Crystal & Symmetry & Case & Theory & Remark & Relative formation energy of N (most stable site = 0) under extreme Al-rich conditions, at which a native defect forms at no energy cost [eV] & Relative formation energy of N (most stable site = 0) under extreme Zr-rich conditions, at which a native defect forms at no energy cost [eV] & Formation energy above that of the most favorable N site, for chemical potentials at the middle of their allowed range [eV] \\
\hline
Al$_{3}$Zr & I4/mmm & defect pair of the nitrogen interstitial and an aluminum vacancy defect, Al vacancy at the 4e site, D0_23 structure & DFT-PBEsol & not checked against measurements & 1.81 & 0.37 & 0.81 \\